Formula	Symmetry	Functional	Result
LiCuMgCrO4	P2/m	r2SCAN+U	maximum local magnetic moment 2.45 μB; μ_0M_s 0.00 T; ferromagnetic stabilization energy relative to the lowest competing magnetic order -28 meV per magnetic atom
AgHg3Si2OF13	R3m	r2SCAN	cell volume per atom 12.3 A^3/atom